Simulation summary

[HSE06 (relaxed in HSE06)] H at an interstitial site in amorphous In-Sn oxide (In:Sn = 5:1 at. ratio), mean value over samples (remark: a learned potential made the glass; not checked against measurements; the RPA puts such levels lower in energy): transition level below conduction band (+1/-1, between each charge's most stable site, counting only the hydride at -1) = -1.42 eV